DFT results

According to HSE06 hybrid DFT, AlGaInN3 in P-4m2 (Pmm2 ordering, 40% unlike pairs) (remark: doubtful: it includes the strain energy of another functional's geometry) has an energy relative to the Pmm2 order with 60% unlike pairs of 3.315 meV/atom.